First-principles data

Compound, Symmetry, System, Method, Result
rhombohedral YOF, R-3m, Fe on Y's site, r²SCAN, Bader charge of the Fe atom (defect charge +3) 1.92 e; Bader charge of the Fe atom (defect charge +2) 1.89 e; Bader charge of the Fe atom (defect charge +1) 1.84 e; Bader charge of the Fe atom (defect charge 0) 1.78 e; Bader charge of the Fe atom (defect charge -1) 1.40 e; Bader charge of the Fe atom (defect charge -2) 0.84 e
GaAl3P4, P-43m, "interstitial Fe, an ordered alloy", r²SCAN, Bader charge of the Fe atom (defect charge +3) 0.82 e; Bader charge of the Fe atom (defect charge +2) 0.74 e; Bader charge of the Fe atom (defect charge +1) 0.48 e; Bader charge of the Fe atom (defect charge 0) 0.05 e